## Ag₃Sc₃SnSe₈ (R3̄m)
DFT (r2SCAN) results
ε_2 at 3 eV excluding the intraband (Drude) term: 6.7
ε_2 at 5 eV excluding the intraband (Drude) term: 11